Calculations on Mo at an interstitial site in 4H-carborundum (4H polytype, charge +2, spin 1, about Cs symmetry, nucleus: Si with 4 C at 1.86 to 1.88 Å, 3.97 Å from the atom with the most spin) with DD-PBE0 on HSE06 geometries (remark: the ground state is unsure; the isotropic part lacks core polarization) yield a ²⁹Si isotropic hyperfine coupling constant of 5.53 MHz and a b(²⁹Si) (A∥ = a + 2b) of 0.17 MHz.

With r²SCAN on HSE06 geometries, we obtain for an Au–Se defect pair (Au_Si–Se_Si) in elemental silicon (charge +1, spin 1, about C3v symmetry, nucleus: Si with 4 Si at 2.34 to 2.36 Å, 3.86 Å from the atom with the most spin, mean of 6 alike) (remark: the ground state is unsure; the isotropic part lacks core polarization) a ²⁹Si isotropic hyperfine coupling constant of -9.58 MHz and a b(²⁹Si) (A∥ = a + 2b) of -2.09 MHz.

Calculations on Al on Si's site next to a vacancy of O in ZrSiO4 [I41/amd] (charge 0, spin 1/2, about Cs symmetry, nucleus: Si with 4 O at 1.63 to 1.65 Å, 5.51 Å from the atom with the most spin) with HSE (remark: the isotropic part lacks core polarization) yield a ²⁹Si isotropic hyperfine coupling constant of -16.1 MHz and a b(²⁹Si) (A∥ = a + 2b) of -0.61 MHz.

Calculations on a substitutional Mn impurity at the Hf site in zircon-type hafnium(IV) silicate (charge 0, spin 3/2, about C2v symmetry, nucleus: Si with 4 O at 1.63 to 1.64 Å, 3.68 Å from the atom with the most spin, mean of 2 alike) with HSE (remark: the isotropic part lacks core polarization) yield a ²⁹Si isotropic hyperfine coupling constant of -3.55 MHz and a b(²⁹Si) (A∥ = a + 2b) of -0.44 MHz.

With r²SCAN on HSE06 geometries, we obtain for Al on Si's site next to interstitial Na in α-quartz SiO2 [P3221] (charge +1, spin 1/2, about C1 symmetry, nucleus: Si with 4 O at 1.59 to 1.68 Å, 1.68 Å from the atom with the most spin) (remark: HSE06, which gave the structure, may spread the hole too far; the isotropic part lacks core polarization) a ²⁹Si isotropic hyperfine coupling constant of 24.1 MHz and a b(²⁹Si) (A∥ = a + 2b) of -0.43 MHz.

Calculations on a Be–Si defect pair (Be_Al–Si_Al) in aluminium nitride (charge +1, spin 1/2, about Cs symmetry, nucleus: Si with 4 N at 1.77 to 1.78 Å, part of the defect, 4.97 Å from the atom with the most spin) with PBEsol on HSE06 geometries (remark: the isotropic part lacks core polarization) yield a ²⁹Si isotropic hyperfine coupling constant of -0.27 MHz and a b(²⁹Si) (A∥ = a + 2b) of -0.35 MHz.

Calculations on a N–O defect pair (N_O–O_N) in sinoite (disilicon dinitride oxide) (charge +1, spin 1/2, about C1 symmetry, nucleus: Si with 3 N at 1.66 to 1.70 Å and 1 O at 1.78 Å, 1.66 Å from the atom with the most spin) with DD-PBE0 on HSE06 geometries (remark: the isotropic part lacks core polarization) yield a ²⁹Si isotropic hyperfine coupling constant of 40.8 MHz and a b(²⁹Si) (A∥ = a + 2b) of -1.59 MHz.

Calculations on Au on Si's site in zinc-blende SiGe [F-43m] (an ordered alloy, charge +1, spin 1, about C1 symmetry, nucleus: Si with 4 Ge at 2.38 to 2.40 Å, 3.99 Å from the atom with the most spin) with PBEsol on HSE06 geometries (remark: the ground state is unsure; the isotropic part lacks core polarization) yield a ²⁹Si isotropic hyperfine coupling constant of -4.98 MHz and a b(²⁹Si) (A∥ = a + 2b) of -1.97 MHz.

Calculations on Ge on Zr's site next to Si on Zr's site in monoclinic ZrO2 [P21/c] (charge -1, spin 1/2, about C1 symmetry, nucleus: Si with 4 O at 1.65 to 1.71 Å, part of the defect, 3.95 Å from the atom with the most spin) with HSE (remark: this charge is never the stable one; the isotropic part lacks core polarization) yield a ²⁹Si isotropic hyperfine coupling constant of -2.75 MHz and a b(²⁹Si) (A∥ = a + 2b) of 0.22 MHz.

With DD-PBE0 on HSE06 geometries, we obtain for Ge on Si's site next to P on Si's site in β-Si3N4 [P63/m] (charge 0, spin 1/2, about C1 symmetry, nucleus: Si with 4 N at 1.74 Å, 4.52 Å from the atom with the most spin) (remark: this charge is never the stable one; the isotropic part lacks core polarization) a ²⁹Si isotropic hyperfine coupling constant of -16.3 MHz and a b(²⁹Si) (A∥ = a + 2b) of -0.95 MHz.